[PBEsol] CsNaHgO2 (I4mm, tetragonal): conduction-band effective mass = 0.74 m_e
[HSE12s+SOC] Na2Ag2TiS4 (C222, orthorhombic): conduction-band effective mass = 0.63 m_e